{"compound": "cubic ruthenium monosilicide", "space_group": "Pm-3m, #221", "system": "Ge_i diffusion", "method": "PBEsol on r2SCAN geometries", "remark": "not checked against measurements", "activation energy for migration within the (100) plane [eV]": 0.78, "3D migration barrier [eV]": 0.78, "transition-state solution energy of Ge, highest saddle, vs. elemental bulk Ge [eV]": 8.12, "energy cost of the true interstitial over the most stable form, where it replaces a host atom on its site [eV]": 0.53, "activation energy for migration as a true interstitial, with no stop on a host atom's site [eV]": 0.49}
{"compound": "diffusion of the pair of substitutional Sn and a vacancy on Al sites along the Σ5 (310)[001] symmetric tilt grain boundary in CsCl-type IrAl", "method": "GGA-PBEsol", "remark": "not checked against measurements", "migration energy barrier in the [001] direction [eV]": 2.06, "migration energy barrier in the [1-30] direction [eV]": 4.97, "excess migration barrier over bulk for the easiest direction [eV]": -0.40, "migration barrier in the easiest direction minus the bulk's, plus the segregation energy [eV]": -2.13}
{"compound": "tetragonal Ti2CN", "space_group": "I41/amd, #141", "system": "Sn diffusion via vacancies, atomically ordered alloy, impurity substituting for titanium and paired with a vacant titanium site", "method": "RPBE on r2SCAN geometries", "remark": "not checked against measurements; activation energies built on it missed their lab check", "3D migration barrier [eV]": 4.05, "energy of the highest solute–vacancy exchange transition state above the lowest-energy solute–vacancy pair [eV]": 2.13}
{"compound": "IrSi", "space_group": "Pnma", "system": "Au migration by the interstitial mechanism, axes b < a < c", "method": "r²SCAN", "remark": "not checked against measurements", "diffusion barrier along [010] [eV]": 1.52, "3D migration barrier [eV]": 2.37, "transition-state solution energy of Au, highest saddle, vs. elemental bulk Au [eV]": 4.31, "energy cost of the true interstitial over the most stable form, where it replaces a host atom on its site [eV]": 1.19, "activation energy for migration as a true interstitial, with no stop on a host atom's site [eV]": 2.29}
{"compound": "diffusion of the pair of substitutional S and a vacancy on Ti sites in bulk C54 TiSi2", "method": "RPBE", "remark": "not checked against measurements; the defect's lowest form includes an antisite, and might come apart; a path might leave an antisite behind", "barrier to migration [eV]": 2.61}
{"compound": "diffusion of the pair of substitutional Si and a vacancy on Ta sites along the (10-12) twin boundary in WC-type TaN", "method": "RPBE", "remark": "not checked against measurements", "migration energy barrier in the [1-210] direction [eV]": 3.20, "migration energy barrier in the [10-1-1] direction [eV]": 3.94}
{"compound": "diffusion of the pair of substitutional Cu and a vacancy on Si sites in bulk C11b MoSi2", "method": "RPBE", "remark": "not checked against measurements", "barrier to migration [eV]": 0.49}
{"compound": "alpha-quartz germanium oxide", "space_group": "P3121, #152", "system": "Ru_i diffusion, path: the lowest for long-range travel along one line, charge +1", "method": "HSE", "remark": "not checked against measurements", "activation barrier for hopping [eV]": 0.13, "migration volume ΔVm = ∂Em/∂P [Å³]": 9.0}
{"compound": "the Si adatom on Si-terminated C11b WSi2(112)", "system": "top atoms shifted to the lowest form found in the cut's own cell", "method": "GGA-PBEsol", "remark": "the same calculation in r2SCAN missed its lab check on pure metals' adatoms; this form of the face wouldn't be stable in equilibrium", "activation energy for migration along [11-1] [eV]": 0.91, "hopping barrier across [11-1] [eV]": 0.59}
{"compound": "tetragonal Ru2Al3 intermetallic", "space_group": "I4/mmm, #139", "system": "Sb diffusion via vacancies, begun from Sb on an Ru site and an Ru vacancy, lowest pair configuration with Sb relocated to an Al site", "method": "optB86b-vdW on r2SCAN geometries", "remark": "not checked against measurements; an upper bound; activation energies built on it missed their lab check", "activation energy for migration within the (001) plane [eV]": 3.69, "energy of the highest solute–vacancy exchange transition state above the lowest-energy solute–vacancy pair [eV]": 2.58}
{"compound": "hcp cobalt metal", "space_group": "P63/mmc, #194", "system": "vacancy-mediated Au diffusion on the Co sublattice, path: the lowest for long-range travel", "method": "GGA-PBEsol", "activation barrier for hopping [eV]": 1.14}
{"compound": "trigonal niobium subnitride", "space_group": "P-31m, #162", "system": "La diffusion via vacancies, substituting for Nb, as a complex with a vacant Nb site", "method": "PBEsol on r2SCAN geometries", "remark": "not checked against measurements; activation energies built on it missed their lab check", "activation energy for migration within the (001) plane [eV]": 4.01, "upper bound on the migration barrier for three-dimensional diffusion [eV]": 4.26, "energy of the highest solute–vacancy exchange transition state above the lowest-energy solute–vacancy pair [eV]": 3.98}
{"compound": "hexagonal hafnium metal", "space_group": "P63/mmc, #194", "system": "Ag_i diffusion", "method": "PBEsol on r2SCAN geometries", "remark": "not checked against measurements; too small to resolve in some methods; activation energies built on it missed their lab check", "3D migration barrier [eV]": 0.14}
{"compound": "tetragonal dititanium nitride", "space_group": "P42/mnm, #136", "system": "Ga diffusion via vacancies, substituting for Ti, as a complex with a vacant Ti site", "method": "r²SCAN", "remark": "not checked against measurements; activation energies built on it missed their lab check", "diffusion barrier along [001] [eV]": 2.39, "upper bound on the migration barrier for three-dimensional diffusion [eV]": 2.50, "energy of the highest solute–vacancy exchange transition state above the lowest-energy solute–vacancy pair [eV]": 2.39}
{"compound": "hexagonal tungsten monocarbide", "space_group": "P-6m2, #187", "system": "Zn diffusion via vacancies, substituting for C, as a complex with a vacant C site", "method": "PBEsol on r2SCAN geometries", "remark": "not checked against measurements; activation energies built on it missed their lab check", "activation energy for migration within the (001) plane [eV]": 2.81, "upper bound on the migration barrier for three-dimensional diffusion [eV]": 5.89, "energy of the highest solute–vacancy exchange transition state above the lowest-energy solute–vacancy pair [eV]": 1.19}
{"compound": "diffusion of the pair of substitutional S and a vacancy on Si sites along the coherent interface of C54 TiSi2(001) with O-terminated α-quartz SiO2(0001)", "system": "1 surface cells matched to 1, twisted by 0.1°, SiO2 under -2.9% and -3.4% strain, shortest axis taken as a and longest as c", "method": "GGA-PBEsol", "remark": "the same calculation in r2SCAN missed its lab check; an idealized interface; may depend on the cell's width", "migration energy barrier in the [110] direction [eV]": 2.14, "Em (in-plane, ⊥ [110]) [eV]": 2.14, "excess migration barrier over bulk for the easiest direction [eV]": 1.15, "migration barrier in the easiest direction minus the bulk's, plus the segregation energy [eV]": -1.61}
{"compound": "hexagonal niobium mononitride", "space_group": "P-6m2, #187", "system": "Zn_i diffusion", "method": "r²SCAN", "remark": "not checked against measurements", "activation energy for migration within the (001) plane [eV]": 3.30, "upper bound on the migration barrier for three-dimensional diffusion [eV]": 4.15, "transition-state solution energy of Zn, highest saddle, vs. elemental bulk Zn [eV]": 11.55}
{"compound": "diffusion of the F interstitial or interstitialcy along the Σ5 (310)[001] symmetric tilt grain boundary in rock-salt TiN", "method": "r²SCAN", "remark": "not checked against measurements", "migration energy barrier in the [001] direction [eV]": 2.30}
{"compound": "diffusion of the Sc self-interstitial along the Σ3 (112)[1-10] symmetric tilt grain boundary in L12 Al3Sc", "method": "r²SCAN", "remark": "not checked against measurements; a path might leave an antisite behind; may depend on the cell's width", "migration energy barrier in the [11-1] direction [eV]": 2.91}